Computed values

crystal, space group, case, method, remark, ω_max(Γ) [cm-1]
lanthanum fluoride selenide, No. 194, +2% biaxial strain in the (0001) plane, PBEsol, without LO-TO splitting, 271
sodium hexafluorotantalate, No. 132, -, HSE06, without LO-TO splitting, 696
RuSrTeO6, No. 149, -, PBEsol, without LO-TO splitting, 659
Pd6Te, R-3m, -, PBEsol, without LO-TO splitting, 214